cubic Ti3Zn3N (space group Fd-3m) was studied in DFT-LDA, where its density of states within about 0.4 eV of the Fermi level equals 0.717 states/eV per atom.